Computed values

At the PET-OMat-S (machine-learned potential) level, Mo2RhAg5 (space group Amm2) (remark: without LO-TO splitting) shows a top zone-centre optical mode of 195 cm^-1. At the HISS+SOC level, PbHg4SeTe4 (space group Imm2) shows a CBM effective mass of 0.26 mₑ. According to PET-OMAD-S (machine-learned potential), Mg3CdZn2S6 (space group Cm) has a min. optical phonon freq. at Γ (imag. as negative) of 50.62 cm^-1. At the r2SCAN level, Ba2IrRhAs2F2 (space group P-4m2) shows a formation energy from the elements of -2.1 eV per atom. At the GW (G0W0 from r2SCAN) level, Ca3Cu2Hg2P4 (space group P-3m1) (remark: doubtful) shows a calculated band gap of 0.6 eV. According to BEEF-vdW, CO2-III (space group Cmce) (at 2 GPa) has a CBM effective mass of 0.74 mₑ. At the PBEsol level, Ba2Ag2Pd2Sb3 (space group I-4m2) shows an atomic volume of 26 Å^3/atom. At the r2SCAN-L level, Cu3Li (space group Pm-3m) shows a density of electronic states g(E) within roughly 0.2 eV on either side of the Fermi level of 0.324 states/eV per atom. At the MS0 level, SbBiTe3 (space group C2/m) shows a calculated E_g (direct) of 0.340 eV. At the r2SCAN-L level, Sc4RhNi2Zn (space group R-3m) shows a density of electronic states g(E) within roughly 0.2 eV on either side of the Fermi level of 0.640 states/eV per atom. At the HSE06 level, Ru3Ir2NiAl2 (space group P4/mmm) shows a density of electronic states g(E) within roughly 0.2 eV on either side of the Fermi level of 0.464 states/eV per atom. According to PET-MAD-S 1.6+D3(BJ) (machine-learned potential), Ag2HfCl6 (space group R-3) has a formation energy from the elements of -1.5 eV per atom. According to LAK, Ba2AgB2O6 (space group C2/m) has a density of electronic states g(E) within roughly 0.4 eV on either side of the Fermi level of 0.114 states/eV per atom. At the HSE06 level, rock-salt GaTe (space group Fm-3m) shows a density of electronic states g(E) within roughly 0.2 eV on either side of the Fermi level of 0.365 states/eV per atom and a Fermi-surface average of v_F of 12.28 10⁵ m/s. According to r2SCAN+D3(BJ), HfTa2S2Se4 (space group P3m1) (+4.5% biaxial strain in the (0001) plane, other dimensions held) has a mean NN distance of 2.625 Å, a minimum first-shell coordination distance d_min of S of 2.592 Å and a longest S bond length in the first coordination shell of 2.592 Å. At the HSE06 level, ZrCoAs (space group P4/nmm) shows an atomic volume of 17 Å^3/atom.